Calculated properties

crystal, system, method, remark, result
Ru(PhEt)(chd) adsorbed on Ru(10-15) precovered with 11.8 H per nm², "1.69 nm² cell, PhEt: ethylbenzene, chd: 1,3-cyclohexadiene", RPBE//rev-vdW-DF2, "the same calculation in rev-vdW-DF2 missed its lab check on clean surfaces; an adsorbate's ring lies on the surface, and has nearly left its metal", Ead (negative = bound) -0.33 eV
MoF6 adsorption on GaN(0001) covered by OH on 0.75 and H2O on 0.25 of the top Ga atoms, "coverage 0.95 per nm², intact", ωB97M-V//r²SCAN+rVV10, "not checked against measurements; partly dissociated, with a bond stretched by over 18%; the slab has an unscreened polarization field; the surface is metastable, as it has a lower form; at best metastable, as a reacted form is lower in r2SCAN+rVV10; a bond of the surface opens", "energy of adsorption, negative when adsorption is favorable -1.32 eV"